Calculated properties

[r2SCAN on r2SCAN+rVV10 geometries] bare monoclinic HfO2(-111), O atom (bonded to C, and to Hf of the surface) of intact adsorbed CF3COOH, coverage 0.76 per nm² (remark: at best metastable, as a reacted form is lower; a bond of the surface opens): Bader charge of O (ground state) = -1.27 e, Bader charge of O (with the core hole, counting its charge) = -0.72 e, adsorbate's gain of Bader electrons with the core hole (which overstates the charge transfer) = 0.32
[rev-vdW-DF2//r2SCAN+rVV10] Si(100)-2×1 with both atoms of every dimer capped by a single H, reaction Si-H* + Sb(OEt)3 → Si-Sb(OEt)2* + EtOH (ligand exchange on a hydrogen-ended surface), slab model with a 1.18 nm² lateral cell (remark: not checked against measurements; includes a rearrangement after desorption): desorption energy of the gaseous product = -0.42 eV